| Formula | Space group | Theory | Result |
|---|---|---|---|
| Pd12SnBi3 | P4/mmm | r2SCAN meta-GGA | imaginary part of the interband dielectric function at 0.5 eV 43; imaginary part of the interband dielectric function at 0.75 eV 21; imaginary part of the interband dielectric function at 1 eV 25; imaginary part of the interband dielectric function at 1.25 eV 32; imaginary part of the interband dielectric function at 1.5 eV 34; imaginary part of the interband dielectric function at 2 eV 34 |
| ScIrPtZn | F-43m | r2SCAN meta-GGA | imaginary part of the interband dielectric function at 0.5 eV 101; imaginary part of the interband dielectric function at 0.75 eV 73; imaginary part of the interband dielectric function at 1 eV 58; imaginary part of the interband dielectric function at 1.25 eV 42; imaginary part of the interband dielectric function at 1.5 eV 28; imaginary part of the interband dielectric function at 2 eV 15 |
| PdSr3P4 | Immm, #71 | r2SCAN meta-GGA | imaginary part of the interband dielectric function at 3 eV 6.7; imaginary part of the interband dielectric function at 5 eV 7.1 |
| Nb3Hf2P2 | C2/m, #12 | r2SCAN meta-GGA | imaginary part of the interband dielectric function at 3 eV 17; imaginary part of the interband dielectric function at 5 eV 12 |
| AlHf2N MAX phase | - | r2SCAN meta-GGA | imaginary part of the interband dielectric function at 0.5 eV 28; imaginary part of the interband dielectric function at 0.75 eV 20; imaginary part of the interband dielectric function at 1 eV 18; imaginary part of the interband dielectric function at 1.25 eV 21; imaginary part of the interband dielectric function at 1.5 eV 25; imaginary part of the interband dielectric function at 2 eV 16 |
| SnZn4Pd3La2 | P-4m2, #115 | r2SCAN meta-GGA | imaginary part of the interband dielectric function at 0.5 eV 84; imaginary part of the interband dielectric function at 0.75 eV 53; imaginary part of the interband dielectric function at 1 eV 32; imaginary part of the interband dielectric function at 1.25 eV 25; imaginary part of the interband dielectric function at 1.5 eV 23; imaginary part of the interband dielectric function at 2 eV 15 |
| CuPdRhSc | Pmmm, #47 | r2SCAN meta-GGA | imaginary part of the interband dielectric function at 3 eV 18; imaginary part of the interband dielectric function at 5 eV 7.4 |
| EuMgCdAs2 | P3m1 | r2SCAN meta-GGA | imaginary part of the interband dielectric function at 3 eV 11; imaginary part of the interband dielectric function at 5 eV 12 |